{"formula": "tetragonal AlCuV", "sg": "I4mm", "case": "neutral vanadium vacancy (Vac_V), 27-atom host supercell", "xc": "LDA", "density of states within about 0.4 eV of the Fermi level [states/eV per atom]": 0.540}
{"formula": "trigonal Al₆CoCu₂Ru", "sg": "P3m1", "case": "neutral Cu vacancy (VCu) (next to 8 Al and 3 Ru), 40-atom host supercell", "xc": "SCAN+rVV10", "density of states within about 0.4 eV of the Fermi level [states/eV per atom]": 0.407}
{"formula": "tetragonal AgBa₂NRh", "sg": "P4/mmm", "case": "Mn substitutional on Ag (MnAg), 1 in every 6 substituted", "xc": "HSE12s", "density of states within about 0.4 eV of the Fermi level [states/eV per atom]": 0.381, "spin polarisation near the Fermi level [%]": -2.38, "net spin moment of the cell [μB]": 5.189, "largest spin moment on one atom [μB]": 5.151}
{"formula": "C15 Co₂Nb", "xc": "MGGAC", "density of states within about 0.4 eV of the Fermi level [states/eV per atom]": 1.399}
{"formula": "orthorhombic NbO₈TiW₂", "sg": "Imm2", "xc": "r2SCAN", "density of states within about 0.4 eV of the Fermi level [states/eV per atom]": 0.420}
{"formula": "hexagonal CaZn", "sg": "P6₃/mmc", "case": "Mg substitutional on Zn (MgZn) (site 2 of 2), 1 in every 16 substituted", "xc": "LDA", "density of states within about 0.4 eV of the Fermi level [states/eV per atom]": 0.778}
{"formula": "rhombohedral Cd₃MgPt₆Si₂", "sg": "R3m", "xc": "PBEsol", "remark": "doubtful: the average over energy may be far from the value at the Fermi level itself, and can even change the other way", "density of states within about 0.4 eV of the Fermi level [states/eV per atom]": 0.266}
{"formula": "orthorhombic VSe₂ (vanadium diselenide)", "sg": "Cmcm", "xc": "rVV10", "density of states within about 0.4 eV of the Fermi level [states/eV per atom]": 0.392, "spin polarisation near the Fermi level [%]": -30.63, "largest spin moment on one atom [μB]": 0.939}
{"formula": "trigonal Ca₂Cu₂Mg", "sg": "P3̄m1", "xc": "v2-sregTM", "density of states within about 0.4 eV of the Fermi level [states/eV per atom]": 0.679}
{"formula": "Sr2RhPt3Si4", "sg": "P-4m2", "case": "La substituting for Sr, 1 in 8", "xc": "HSE06", "density of states within about 0.4 eV of the Fermi level [states/eV per atom]": 0.351}
{"formula": "orthorhombic B₂Fe₄MnP", "sg": "Fmmm", "case": "Cr substitutional on Mn (CrMn), 1 in every 4 substituted", "xc": "r2SCAN", "density of states within about 0.4 eV of the Fermi level [states/eV per atom]": 0.528, "spin polarisation near the Fermi level [%]": -22.68, "net spin moment of the cell [μB]": 42.12, "largest spin moment on one atom [μB]": 2.783}
{"formula": "trigonal BaFeO₆Os", "sg": "P312", "case": "neutral interstitial F (Fᵢ), 27-atom host supercell", "xc": "PBEsol", "density of states within about 0.4 eV of the Fermi level [states/eV per atom]": 0.379, "spin polarisation near the Fermi level [%]": -48.50, "net spin moment of the cell [μB]": 4.912, "largest spin moment on one atom [μB]": 2.552}
{"formula": "rhombohedral Mg₂Ni₃Si", "sg": "R3̄m", "xc": "PBEsol", "density of states within about 0.4 eV of the Fermi level [states/eV per atom]": 0.444}
{"formula": "tetragonal Mn₂Ti₃", "sg": "P4/mmm", "xc": "BEEF-vdW", "density of states within about 0.4 eV of the Fermi level [states/eV per atom]": 1.256, "spin polarisation near the Fermi level [%]": -22.42, "largest spin moment on one atom [μB]": 0.885}
{"formula": "tetragonal AlCoPt₂", "sg": "P4/mmm", "case": "neutral Al antisite on the Pt site (AlPt), 32-atom host supercell", "xc": "r2SCAN", "density of states within about 0.4 eV of the Fermi level [states/eV per atom]": 0.337, "spin polarisation near the Fermi level [%]": -38.23, "net spin moment of the cell [μB]": 14.61, "largest spin moment on one atom [μB]": 1.853}
{"formula": "tetragonal Co₂Ga₃Ni", "sg": "P4/mmm", "case": "Ir substitutional on Co (IrCo), 1 in every 8 substituted", "xc": "r2SCAN", "density of states within about 0.4 eV of the Fermi level [states/eV per atom]": 0.468}
{"formula": "WMo3Cu2Al10", "sg": "Cmmm", "case": "Nb substituting for Mo (next to 12 Al), 1 in 6", "xc": "PBEsol", "density of states within about 0.4 eV of the Fermi level [states/eV per atom]": 0.226}
{"formula": "triclinic Al₃CaGe", "sg": "P1", "case": "Sr substitutional on Ca (SrCa), 1 in every 5 substituted", "xc": "r2SCAN", "density of states within about 0.4 eV of the Fermi level [states/eV per atom]": 0.395}
{"formula": "tetragonal Ni₂PdPtSi₂", "sg": "P4mm", "case": "neutral Si antisite on the Pt site (SiPt), 24-atom host supercell", "xc": "TASK", "density of states within about 0.4 eV of the Fermi level [states/eV per atom]": 0.287}
{"formula": "Ta3Ru4Al", "sg": "P4/mmm", "case": "Zn substituting for Al, 1 in 4", "xc": "r2SCAN+SOC", "density of states within about 0.4 eV of the Fermi level [states/eV per atom]": 0.550}
{"formula": "cubic GeInNa", "sg": "F4̄3m", "case": "Cd substitutional on Na (CdNa), 1 in every 8 substituted", "xc": "AM05", "density of states within about 0.4 eV of the Fermi level [states/eV per atom]": 0.173}
{"formula": "tetragonal AlGa₃La₂Pt₄", "sg": "P4̄m2", "case": "neutral Pt vacancy (VPt) (site 2 of 3), 30-atom host supercell", "xc": "HSE06", "density of states within about 0.4 eV of the Fermi level [states/eV per atom]": 0.517}
{"formula": "HfTi2B4", "sg": "Immm", "case": "V substituting for Ti, 1 in 10", "xc": "r2SCAN+SOC", "density of states within about 0.4 eV of the Fermi level [states/eV per atom]": 0.301}
{"formula": "tetragonal As₄La₂Ni₃Pd", "sg": "P4̄m2", "xc": "PBEsol", "density of states within about 0.4 eV of the Fermi level [states/eV per atom]": 0.469}
{"formula": "hexagonal C₂SiTi₂W", "sg": "P6₃/mmc", "xc": "HSE06", "density of states within about 0.4 eV of the Fermi level [states/eV per atom]": 0.350}
{"formula": "monoclinic AlAs₂GaIn₆N₆", "sg": "Cm", "xc": "rev-vdW-DF2", "density of states within about 0.4 eV of the Fermi level [states/eV per atom]": 0.109, "energy of mixing from AlIn3N3As and GaIn3N3As in the Pm structure [meV/atom]": -0.251}
{"formula": "cubic MgNi₄Zn", "sg": "F4̄3m", "case": "In substitutional on Zn (InZn), 1 in every 4 substituted", "xc": "SG4", "density of states within about 0.4 eV of the Fermi level [states/eV per atom]": 0.976}
{"formula": "Hf2TiNbSi8", "sg": "C222", "case": "neutral Nb-on-Hf antisite, 36-atom cell", "xc": "PBEsol", "density of states within about 0.4 eV of the Fermi level [states/eV per atom]": 0.254}
{"formula": "monoclinic AgGa₂Pd₈", "sg": "C2/m", "xc": "r2SCAN", "density of states within about 0.4 eV of the Fermi level [states/eV per atom]": 0.507}
{"formula": "hexagonal Ge₃OY₅", "sg": "P6₃/mcm", "xc": "WC", "density of states within about 0.4 eV of the Fermi level [states/eV per atom]": 0.410}
{"formula": "cubic Cu₇Ge", "sg": "Fm3̄m", "case": "neutral Ge vacancy (VGe), 32-atom host supercell", "xc": "N12-SX", "density of states within about 0.4 eV of the Fermi level [states/eV per atom]": 0.217}
{"formula": "rhombohedral CaP₂Zr", "sg": "R3̄m", "xc": "v2-sregTM", "density of states within about 0.4 eV of the Fermi level [states/eV per atom]": 0.154}